According to DFT-HSE06, ZnMg3Hg2S6 [Cm, no. 8] has an energy of formation of -1.02 eV/atom.